First-principles data

r2SCAN+rVV10 shifted to the HSE06 gap run on C14H12BrClN2O4 (P21) finished: static refractive index n(0) = 1.75, electronic contribution to the dielectric constant = 3.05, RI at 589 nm = 1.79, long-wavelength Δn = 0.046, Δn(589 nm) = 0.054, Abbe number Vd = 25
r2SCAN+U shifted to the HSE06 gap run on F9 Fe1 K3 Zn2 (C2/m) finished: static refractive index n(0) = 1.50, electronic contribution to the dielectric constant = 2.25, RI at 589 nm = 1.51, long-wavelength Δn = 0.004, Δn(589 nm) = 0.004, Abbe number Vd = 75
r2SCAN+U shifted to the HSE06 gap run on Cr1 F6 Li2 Mg1 (P1) finished: static refractive index n(0) = 1.42, electronic contribution to the dielectric constant = 2.02, RI at 589 nm = 1.43, long-wavelength Δn = 0.004, Δn(589 nm) = 0.004, Abbe number Vd = 97
r2SCAN+rVV10 shifted to the HSE06 gap run on Cd1 Cl4 Li1 Rb1 (P2_1/m) finished: static refractive index n(0) = 1.72, electronic contribution to the dielectric constant = 2.94, RI at 589 nm = 1.74, long-wavelength Δn = 0.040, Δn(589 nm) = 0.042, Abbe number Vd = 40
r2SCAN+rVV10 shifted to the HSE06 gap run on ammonium dithiocarbamate (Pca2_1) finished: static refractive index n(0) = 1.90, electronic contribution to the dielectric constant = 3.59, RI at 589 nm = 1.96, long-wavelength Δn = 0.179, Δn(589 nm) = 0.210, Abbe number Vd = 19
r2SCAN shifted to the HSE06 gap run on K2Mg(CO3)2 (R-3m) finished: static refractive index n(0) = 1.59, electronic contribution to the dielectric constant = 2.52, RI at 589 nm = 1.60, long-wavelength Δn = 0.150, Δn(589 nm) = 0.157, Abbe number Vd = 74
r2SCAN+rVV10 shifted to the HSE06 gap run on C13H9Cl2N5 (P-1) finished: static refractive index n(0) = 1.83, electronic contribution to the dielectric constant = 3.35, RI at 589 nm = 1.88, long-wavelength Δn = 0.320, Δn(589 nm) = 0.356, Abbe number Vd = 22
r2SCAN+U+rVV10 shifted to the HSE06 gap run on Hg3VO2F6 (C2/m) finished: static refractive index n(0) = 1.82, electronic contribution to the dielectric constant = 3.32, RI at 589 nm = 1.86, long-wavelength Δn = 0.217, Δn(589 nm) = 0.245, threshold energy for direct absorption of 1 per micrometer = 3.15 eV